diamond cubic Si [Fd-3m], Pt on Si's site, charge -1, spin 1/2, about C1 symmetry, nucleus: Si with 4 Si at 2.35 to 2.36 Å, 5.97 Å from the atom with the most spin, mean of 2 alike by DD-PBE0 on HSE06 geometries (remark: not the lowest state that a search found; the ground state is unsure) → Voronoi spin population of the atom 0.032 electrons
wurtzite GaN [No. 186], defect pair of a Fe-for-Ga substitution and a Ga vacancy (Fe_{Ga}–V_{Ga}), charge -2, spin 3, about C1 symmetry, nucleus: Fe with 4 N at 1.84 to 2.00 Å, part of the defect and with the most spin by PBEsol on HSE06 geometries (remark: not a gapped ground state in this method) → Voronoi spin population of the atom 3.766 electrons